Calculated properties

Formula  Symmetry  Case  Method  CBM depth below vacuum [eV]
RbS2Sb (001) surface  P-1  film thickness 11.5 Å  PBEsol  2.96